Crystal & Space group & Theory & Result \\
\hline
rhombohedral C2 Ta1 Y1 & R-3m, No. 166 & DFT-PBE & density 9.25 g/cm³; energy above competing phases -27 meV/atom; cohesive energy 7.52 eV/atom; states at Fermi level 0.17 per eV per atom \\
rhombohedral Cl6 Mn1 Nb1 & R3, No. 146 & r2SCAN+U+rVV10 & formation energy -1.53 eV per atom \\
LiGdGa & P-62m & DFT-r2SCAN & volume 21.9 Å³ per atom \\
tetragonal Ir1 Os1 Sc2 & P4/mmm, No. 123 & DFT-r2SCAN & calculated band gap 0.00 eV \\
triclinic Ba1 Se3 Zr1 & P-1, No. 2 & DFT-HSE06 & calculated band gap 2.20 eV \\
trigonal Cl6 Cu1 Mo1 Rb2 & P-3m1, No. 164 & r2SCAN+U & largest atomic moment 2.13 μB; magnetisation 0.00 T; lead of parallel spins over the best other order -2 meV per magnetic atom \\
tetragonal Ag5 Se3 Tl1 & P4/mbm, No. 127 & r2SCAN+rVV10 & volume 21.4 Å³ per atom \\
hexagonal Au1 La1 Sn1 & P6_3mc, No. 186 & DFT-r2SCAN & density 9.10 g/cm³; energy above competing phases 15 meV/atom; cohesive energy 4.48 eV/atom; states at Fermi level 0.07 per eV per atom \\